1. OH-terminated α-cristobalite SiO₂(101) with 4.9 single Si-OH groups per nm², band of the bend of OH bonded to Si (the highest in wavenumber of 3 such; one mode per cell) at the reacting site after the step O-H* + SiPh(OMe)3 → O-SiPh(OMe)2* + MeOH, simulation cell of 1.6 nm²: r²SCAN+rVV10 (remark: such values missed their lab check in r2SCAN+rVV10; the product may have lower forms) harmonic frequency 1042 cm-1, harmonic wavenumber with deuterium substituted for hydrogen 781 cm-1
2. Si(001)-(2×1):H surface (termination intact outside the sites involved), band of the rock of SiH3 bonded to Si (mixed with the motion of the slab's own bonds; Si-Cl stretch of Cl bonded to Si; 2 modes per cell) at the reacting site after the step SiH3Cl(g) → SiH3* + Cl* (at the two atoms of one dimer (bare Si and bare Si)), simulation cell of 2.4 nm²: GGA-PBEsol (remark: the product may have lower forms) intensity-weighted ⟨ν̃_harm⟩ 504 cm-1